First-principles data

The etch step (*Si)3Si(OH) + HF(g) → (*Si)2SiF(OH) + *SiH (HF breaking the Si-Si back bond) on Si(111), with one H on each top Si atom (1.15 nm² cell) was studied in transition-state theory on HSE06-D3(BJ)//r²SCAN+rVV10 with a CCSD(T) cluster correction (remark: r2SCAN+rVV10 missed its lab check on barriers), where its base-10 logarithm of the reaction rate in s⁻¹ per unoccupied site, starting from the gaseous reactant at 1 Torr and 25 °C equals -27.1, its base-10 logarithm of the reaction rate in s⁻¹ per unoccupied site, starting from the gaseous reactant at 1 Torr and 250 °C equals -14.3, its base-10 logarithm of the reaction rate in s⁻¹ per unoccupied site, starting from the gaseous reactant at 1 Torr and 600 °C equals -7.4, its log₁₀[k(25 °C)/s⁻¹] for reaction from the adsorbed complex equals -23.8, its log₁₀[k(250 °C)/s⁻¹] for reaction from the adsorbed complex equals -8.6 and its log₁₀[k(600 °C)/s⁻¹] for reaction from the adsorbed complex equals -0.5.
Within transition-state theory on r²SCAN+rVV10, the etch step (*O)3Si(OH) + HF(g) → (*O)3SiF + H2O(g) (HF replacing OH, with a neighbouring group of the surface as the proton's relay) on OH-terminated a-SiO2, 4.1 OH/nm² (initial first coordination shell of one Si: four O neighbors at 1.60, 1.63, 1.64, 1.64 Å, in-plane cell area 1.45 nm²) (remark: this method missed its lab check on barriers; one patch of a glass that a learned potential made; one site of one small amorphous model; the surface is metastable, as it has a lower form) is found to have a log10 of the rate per vacant site in s⁻¹ for barrier crossing from the gas phase, 1 Torr and 250 °C of -6.7, a log10 of the rate per vacant site in s⁻¹ for barrier crossing from the gas phase, 1 Torr and 600 °C of -3.5, a log10 of the rate coefficient in s⁻¹ for crossing the activation barrier from the adsorbed state, 25 °C of -13.0, a log10 of the rate coefficient in s⁻¹ for crossing the activation barrier from the adsorbed state, 250 °C of -2.4 and a log10 of the rate coefficient in s⁻¹ for crossing the activation barrier from the adsorbed state, 600 °C of 3.2.